Crystal; Space group; Case; observed; Method; Result
OSe₃Zr₂; R3̄m; -; -; r2SCAN+rVV10; "density 5.55 g/cm³; energy above competing phases 34 meV/atom; cohesive energy 5.91 eV/atom"
Se₄TaTl₃; I4̄3m; -; -; r2SCAN+rVV10; "density 7.55 g/cm³; energy above competing phases -40 meV/atom; cohesive energy 3.95 eV/atom"
InKS₆Sn₂; C2/m; -; InKS6Sn2 (trigonal): density = 3.498 g/cm³ (calculated from X-ray cell); DFT-r2SCAN; "density 3.42 g/cm³; energy above competing phases -10 meV/atom; cohesive energy 3.54 eV/atom"
NaP₂PbSe₆; P2₁; spin-restricted; -; DFT-r2SCAN; "density 4.84 g/cm³; cohesive energy 3.00 eV/atom; states at Fermi level 0.885 per eV per atom"
BeNi₃; P4/mmm; -; -; DFT-r2SCAN; "density 8.01 g/cm³; energy above competing phases 18 meV/atom; cohesive energy 4.65 eV/atom; states at Fermi level 0.72 per eV per atom"
F₃MnNa; P1; -; F3MnNa (Pnma): density = 3.492 g/cm³ (X-ray density); DFT-r2SCAN; "density 3.41 g/cm³; cohesive energy 4.30 eV/atom"
Cl₄H₄N₄; P1̄; -; -; r2SCAN+rVV10; "density 2.00 g/cm³; energy above competing phases 386 meV/atom; cohesive energy 2.87 eV/atom"
CaO₂; C2/c; -; CaO2 (I4/mmm): density = 3.23 g/cm³; r2SCAN+rVV10; "density 3.28 g/cm³; energy above competing phases -17 meV/atom; cohesive energy 4.86 eV/atom"
AlInS₄Si; I4̄; -; -; DFT-r2SCAN; "density 2.76 g/cm³; cohesive energy 4.08 eV/atom"
Li₄O₆TiZr; C2; -; -; DFT-r2SCAN; "density 3.90 g/cm³; energy above competing phases 9 meV/atom; cohesive energy 5.72 eV/atom"
ZnCN2; I-42d; -; -; DFT-PBE; "density 3.20 g/cm³; energy above competing phases -52 meV/atom; cohesive energy 4.94 eV/atom"
SrPb2TeO6; R-3; -; -; DFT-r2SCAN; "density 7.79 g/cm³; energy above competing phases 7 meV/atom; cohesive energy 4.36 eV/atom"
Be₂Si₂Zr; I4/mmm; -; -; DFT-r2SCAN; "density 4.07 g/cm³; energy above competing phases 296 meV/atom; cohesive energy 4.71 eV/atom; states at Fermi level 0.34 per eV per atom"
MgNi2ZnSb2; I-42d; -; -; DFT-r2SCAN; "density 7.07 g/cm³; energy above competing phases 4 meV/atom; cohesive energy 3.27 eV/atom; states at Fermi level 0.43 per eV per atom"
SbBO3; R3c; -; -; r2SCAN+D4; "density 4.65 g/cm³; energy above competing phases 78 meV/atom"
Mg₇S₁₁Zr₂; Immm; -; -; DFT-PBEsol; density 3.02 g/cm³
MnPZr; P6̄2m; -; -; DFT-r2SCAN; "density 6.41 g/cm³; cohesive energy 5.17 eV/atom; states at Fermi level 0.492 per eV per atom"
Na(HF)₂F·H₂O; Cc; -; -; r2SCAN+rVV10; "density 1.91 g/cm³; energy above competing phases 30 meV/atom; cohesive energy 3.58 eV/atom"
NpSb; Fm3̄m; -; -; DFT-PBE; "density 9.74 g/cm³; cohesive energy 4.17 eV/atom; states at Fermi level 3.26 per eV per atom"
AgCrS₄Sb; Imma; -; -; DFT-r2SCAN; "density 4.65 g/cm³; energy above competing phases -6 meV/atom; cohesive energy 3.50 eV/atom; states at Fermi level 0.11 per eV per atom"
HgO₃Pb; R3̄c; -; -; DFT-r2SCAN; "density 10.75 g/cm³; energy above competing phases 33 meV/atom; cohesive energy 3.07 eV/atom; states at Fermi level 0.05 per eV per atom"
Cs₂O₄S; P3̄m1; -; Cs2O4S (orthorhombic, Pnma): density = 4.243 g/cm³; DFT-PBE; "density 3.81 g/cm³; energy above competing phases 23 meV/atom; cohesive energy 4.26 eV/atom"
F₄FeK; Pmm2; -; -; DFT-PBE; "density 2.94 g/cm³; energy above competing phases 68 meV/atom; cohesive energy 4.14 eV/atom; states at Fermi level 0.45 per eV per atom"
Be₃F₂H₄; P1; -; -; DFT-r2SCAN; "density 1.21 g/cm³; energy above competing phases 58 meV/atom; cohesive energy 3.67 eV/atom"